DFT results

Task: estimate the r²SCAN result for MgTaZr2 in Pmmm.
Answer: absorption cross section per unit volume of a small sphere in water from 400 to 700 nm 15 μm²/μm³ and absorption cross section per unit volume of a small sphere in water from 700 to 1350 nm 4.4 μm²/μm³